Task: estimate the ωB97M-V/SMD//B3LYP-D4 result for the aqueous cleavage of the Si-Si bond of SiH2(OH)-SiH2CH3 (a cluster model of carbon-doped silicon) by F⁻ (3 further explicit waters, etchant at 1 mol/L, associative path) (remark: this method missed its lab check; no saddle was found, so a constrained structure stands in for it).
Answer: first transition-state free energy referenced to the reactants at infinite separation (silicon–fluorine bond formation, 25 °C) 47.8 kJ/mol

Task: estimate the PBE0-D3(BJ)/SMD//B3LYP-D4 result for the aqueous oxidation of the Si-Si bond of Si(OSiH3)(SiH3)2-SiH3 (a cluster model of silicon under its native oxide) by H2O2 (3 additional explicit water molecules, 1 M etchant, stepwise oxidation) (remark: this method missed its lab check; in ωB97M-V/SMD it lies below a neighboring minimum, so is no barrier from that side).
Answer: relative Gibbs free energy of TS1 (Si-O bond forming and 2 H transfers, 25 °C, separated reactants set to zero) 81.0 kJ/mol

Q: What does DLPNO-CCSD(T)/CBS//B3LYP-D4 plus ωB97M-V/SMD solvation give for the breaking of the silicon-silicon bond in Si(OH)3-SiH3 (a molecular model of silicon) by liquid water (1 further explicit water, in pure water, associative path) (remark: this method missed its lab check; in ωB97M-V/SMD it lies below a neighboring minimum, so is no barrier from that side)?
A: The first transition-state free energy referenced to the reactants at infinite separation (silicon–oxygen bond formation, 25 °C) is 71.0 kJ/mol.

Q: What does ωB97M-V/SMD//B3LYP-D4 give for the oxidation of the Ge–H bond in the germanium cluster model Ge(GeH3)F2-H by HO2⁻ in water (3 additional explicit water molecules, 1 M etchant, stepwise oxidation) (remark: this method missed its lab check; no saddle was found, so a constrained structure stands in for it)?
A: The first transition-state free energy referenced to the reactants at infinite separation (germanium–oxygen bond formation, 25 °C) is 19.3 kJ/mol.

Task: estimate the LC-ωPBE-D3(BJ)/SMD//B3LYP-D4 result for F⁻-induced Si–Ge bond scission in the SiGe model cluster SiH2(OH)-GeH3 in water (3 additional explicit water molecules, 1 M etchant, associative mechanism) (remark: this method missed its lab check; no saddle was found, so a constrained structure stands in for it).
Answer: first transition-state free energy referenced to the reactants at infinite separation (silicon–fluorine bond formation, 25 °C) 49.6 kJ/mol

Task: estimate the ωB97M-V/C-PCM//B3LYP-D4 result for the aqueous cleavage of the Ge-Ge bond of Ge(GeH3)F2-GeH3 (a cluster model of germanium) by HF2⁻ (3 further explicit waters, etchant at 1 mol/L, associative path) (remark: this method missed its lab check; no saddle was found, so a constrained structure stands in for it).
Answer: free energy of TS1 (Ge–F formation with H transfer) relative to the isolated reactants at 25 °C 42.6 kJ/mol

Q: What does PBE0-D3(BJ)/SMD//B3LYP-D4 give for the aqueous cleavage of the Si-H bond of Si-H at a corner of a ten-atom cage cut from silicon and capped with H, as on a (111) face (a cluster model of silicon) by water (3 further explicit waters, in pure water, associative path) (remark: this method missed its lab check; in ωB97M-V/SMD it lies below a neighboring minimum, so is no barrier from that side)?
A: The relative Gibbs free energy of TS1 (Si-O bond forming and 2 H transfers, 25 °C, separated reactants set to zero) is 106.2 kJ/mol.

Task: estimate the LC-ωPBE-D3(BJ)/SMD//B3LYP-D4 result for the aqueous cleavage of the Si-H bond of SiH2F-H by OH⁻ (3 further explicit waters, etchant at 1 mol/L, associative path) (remark: this method missed its lab check; no saddle was found, so a constrained structure stands in for it; in ωB97M-V/SMD it lies below a neighboring minimum, so is no barrier from that side).
Answer: free energy of TS1 (Si–O formation with H transfer) relative to the isolated reactants at 25 °C 30.9 kJ/mol

Task: estimate the r2SCAN-D4/SMD//B3LYP-D4 result for the aqueous cleavage of the Si-H bond of Si(OSiH3)3-H (a cluster model of silicon's native oxide) by F⁻ (3 additional explicit water molecules, 1 M etchant, associative mechanism) (remark: this method missed its lab check; in ωB97M-V/SMD it lies below a neighboring minimum, so is no barrier from that side).
Answer: first transition-state free energy referenced to the reactants at infinite separation (silicon–fluorine bond formation, 25 °C) 34.0 kJ/mol

Q: What does DLPNO-CCSD(T)/CBS//B3LYP-D4 plus ωB97M-V/SMD solvation give for Ge–Si bond oxidation in GeH2(SiH3)-SiH3 (SiGe model cluster) by aqueous HO2⁻ (2 additional explicit water molecules, 1 M etchant, stepwise oxidation) (remark: this method missed its lab check; the vibrations don't confirm a saddle)?
A: The first transition-state free energy referenced to the reactants at infinite separation (silicon–oxygen bond formation, 25 °C) is 36.6 kJ/mol.

Task: estimate the ωB97M-V/C-PCM//B3LYP-D4 result for wet-chemical Si-Si bond oxidation by aqueous peracetic acid in a SiH2(OH)-SiH2F cluster representing silicon (3 additional explicit water molecules, 1 M etchant, stepwise oxidation) (remark: this method missed its lab check; in ωB97M-V/SMD it lies below a neighboring minimum, so is no barrier from that side).
Answer: free energy of TS1 (Si–O formation with H transfer) relative to the isolated reactants at 25 °C 31.3 kJ/mol

Task: estimate the PBE0-D3(BJ)/SMD//B3LYP-D4 result for the oxidative attack of H2O2 in water on the Si–Si bond of SiHF-Si at a (100)-type edge of the hydrogen-terminated Si10 cage model of silicon (3 additional explicit water molecules, 1 M etchant, stepwise oxidation) (remark: this method missed its lab check; in ωB97M-V/SMD it lies below a neighboring minimum, so is no barrier from that side).
Answer: free energy of TS1 (Si–O formation with H transfer) relative to the isolated reactants at 25 °C 41.1 kJ/mol